DFT results

Task: estimate the revTPSS result for antimony substituting for germanium (Sb_Ge) in WGeSi (I4mm, no. 107) (11.1% Sb).
Answer: DOS near E_F (about ±0.4 eV) 0.199 states/eV per atom

Task: estimate the PBE+D3(BJ) result for an isolated sheet of InTe (R3m, no. 160) (2 layers).
Answer: energy of cleavage 0.3 J m-2

Q: What does DFT-PBE give for La2BrCl5 (Pm) (remark: doubtful: it includes the strain energy of another functional's geometry)?
A: The ΔE_mix vs. P63/m LaCl₃ and P63/m LaBr₃ is 3.029 meV per atom.

Q: What does WC give for the (100) MgHg₂Te₃ surface (I-4m2, no. 119) (4.6 Å film)?
A: The calculated minimum vertical band gap is 1.627 eV.

Task: estimate the PBE+D3 result for the (110) surface of AgPS3 (C2/m) (17.0 Å film) (remark: doubtful: it includes the strain energy of another functional's geometry).
Answer: surface formation energy 0.2 J m-2

Q: What does WC give for the (100) In₂AlSb₃ surface (I-4m2, no. 119) (6.8 Å film)?
A: The electron affinity is 4.5 eV.

Q: What does DFT-PBEsol give for the (11-20) CdHgSe₂ surface (P3m1, no. 156) (8.7 Å film)?
A: The electron affinity is 4.5 eV.

Q: What does optB88-vdW give for the neutral selenium vacancy (V_Se) (site 4 of 5) in HfTi₄Se₁₀ (P-3m1, no. 164) (45-atom cell, from the pure elements) (remark: doubtful: it includes the strain energy of another functional's geometry)?
A: The defect formation enthalpy ΔH_f is 2.3 eV.